Simulation summary

With DFT (r2SCAN), we obtain for the (100) surface plane of barium molybdenum oxide BaMo2O5 [P2/m, No. 10] (slab: large) a ΔE_H* (r2SCAN) of -0.78 eV, a ΔE_N* (r2SCAN) of -1.13 eV and an E_ads(H) − E_ads(N) (r2SCAN) of 0.35 eV.

Calculations on ZrSi2O6 [C2/c, No. 15] with DFT (r2SCAN) yield a calculated energy gap of 5.57 eV.